Simulation summary

Within r2SCAN, PtNi₄V in F-43m is found to have an ε_1 at 633 nm of -13 and an imaginary dielectric function ε_2(633 nm) of 32.
CrFeB in C2/m was studied in r2SCAN, where its average net Bader charge per Cr atom equals 0.77 e, its average net Bader charge per Fe atom equals 0.12 e and its average net Bader charge per B atom equals -0.88 e.
Within r²SCAN+U, CuH₂Se₂O₆ in P2₁/c is found to have a cell volume per atom of 12.5 Å^3/atom.
CrNiCs₂S₄ in Fddd was studied in r²SCAN+rVV10, where its m_e*[001] equals 2.8 m0, its electron effective mass m_e* along the b direction equals 5.4 m0 and its effective electron mass in the a direction equals 5.5 m0.
C₁₉H₁₂BrN₃O₂ in P-1 was studied in r²SCAN with spin–orbit coupling, where its spin-orbit-induced spin splitting in the valence band equals 0.00 meV, its valence-band spin-splitting coefficient α equals 0.00 eV Å, its magnitude of the conduction-band spin splitting equals 0.00 meV and its conduction band spin splitting parameter α_c equals 0.00 eV Å.
CuS₃I in P1 was studied in r²SCAN+rVV10, where its effective mass m_n* for electrons 32° away from [11−1] equals 0.35 m0, its effective mass m_n* for electrons 15° away from [1−11] equals 1.3 m0 and its effective mass m_n* for electrons 7° away from [011] equals 2.3 m0.
Within r2SCAN, Rh₆Zr₅Mg in Immm is found to have a cell volume per atom of 17.3 Å^3/atom.
Cs₄Sb₂O₅ in Cm was studied in r²SCAN+rVV10 shifted to the HSE06 gap, where its refractive index at 589 nm in a direction 19° from the a axis equals 1.84, its index of refraction for b-polarized light (589 nm) equals 1.91 and its refractive index at 29° from [001] at a wavelength of 589 nm equals 1.91.
Within r²SCAN+rVV10 shifted to the HSE06 gap, SnMgLi₂Br₆ in R3 is found to have a n_o(589 nm) of 2.13 and a refractive index for 589 nm light polarised parallel to the c-axis of 2.12.
Within r2SCAN, NaTlCeF6 in P-31c is found to have a cell volume per atom of 19.9 Å^3/atom.
Within r2SCAN, InAg₃Sr in Cm is found to have a calculated band gap of 0.00 eV.
Within r2SCAN, Ti3Mn8In in Cm (remark: metallic, and in good metals electrons carry most of the heat) is found to have a B/G of 0.97, a longitudinal wave velocity of 5.14 km s⁻¹, a transverse speed of sound of 3.39 km s⁻¹, a mean sound speed of 3.71 km s⁻¹, a Debye temperature (Θ_D) of 450 K and a minimum phonon thermal conductivity of 1.1 W/m-K.
Hf₃C₂S in P6₃/mmc was studied in r2SCAN, where its bulk modulus B_0 equals 199 GPa.
Within r²SCAN+rVV10, C9H9N3O4 in P-1 is found to have a C 2p orbital occupancy per atom of 2.5, a carbon 2p band centre (filled states only, valence band top at zero) of -4.50 eV, a H 1s orbital occupancy per atom of 0.7, a hydrogen 1s band centre (filled states only, valence band top at zero) of -4.52 eV, an O 2p orbital occupancy per atom of 4.4 and an oxygen 2p band centre (filled states only, valence band top at zero) of -2.97 eV.
GaIn₄Zn in I422 was studied in r2SCAN, where its reflectance at 450 nm equals 89 %, its reflectance at 550 nm equals 89 %, its reflectance at 633 nm equals 89 % and its reflectance at 650 nm equals 89 %.
TlHSeO3 in P-1 was studied in r2SCAN, where its Se 4p orbital occupancy per atom equals 2.2, its selenium 4p band centre (filled states only, valence band top at zero) equals -5.02 eV, its O 2p orbital occupancy per atom equals 4.9 and its oxygen 2p band centre (filled states only, valence band top at zero) equals -3.07 eV.
Within r²SCAN+rVV10, C₃₆H₃₄N₂ in P-1 is found to have an average atomic basin volume of carbon from Bader analysis of 10.4 Å^3, an average atomic basin volume of hydrogen from Bader analysis of 6.8 Å^3 and an average atomic basin volume of nitrogen from Bader analysis of 11.1 Å^3.
RbTl2ZrI8 in P-1 was studied in r²SCAN+rVV10, where its Fermi-level density of states g(E_F) in the presence of SOC equals 0.04 per eV per atom.
Within r2SCAN, BaGeN2 in Cmce is found to have a N 2p orbital occupancy per atom of 4.5 and a nitrogen 2p band centre (filled states only, valence band top at zero) of -2.05 eV.
Cu₂Al₆O₁₇B₄ in Cm was studied in r2SCAN, where its C44 equals 86.4 GPa, its C55 equals 94.0 GPa, its C66 equals 83.4 GPa, its C15 equals -0.9 GPa, its C25 equals -2.0 GPa and its C35 equals -3.6 GPa.
Within r²SCAN+U+rVV10, MnAgBrCl₆ in C2 is found to have a magnetization M of 0.00 μB/atom.
Within r2SCAN, Hf2Pd9Zn in P4/mmm is found to have a volume-normalized absorption cross section of a small nanosphere in water (400–700 nm) of 8.9 μm²/μm³ and a volume-normalized absorption cross section of a small nanosphere in water (700–1350 nm) of 3.8 μm²/μm³.
IrTi₃ in Fm-3m was studied in r2SCAN, where its Ti 3d orbital occupancy per atom equals 2.9, its centre of gravity of the occupied Ti 3d states with respect to the Fermi energy equals -1.75 eV, its Ir 5d orbital occupancy per atom equals 7.9 and its centre of gravity of the occupied Ir 5d states with respect to the Fermi energy equals -3.51 eV.
Within r2SCAN, Rh₃La₂GeSi₄ in P-4m2 is found to have a L* (CIELAB colour) of 74, a color coordinate a* of 3, a b* (CIELAB color) of 1 and a CIELAB chroma C* of 3.